Calculated properties

Task: estimate the DFT-r2SCAN result for the (010) surface plane of Co₅Si (Pmmn, no. 59) (CoSi-terminated, with 2 Co beneath).
Answer: vacuum work function 4.48 eV

Q: What does DFT-r2SCAN give for the (111) surface plane of LaV₂Al₂₀ (Fd3̄m, no. 227) (terminated by 3 Al, with 3 Al and 6 Al beneath)?
A: The vacuum work function is 4.47 eV.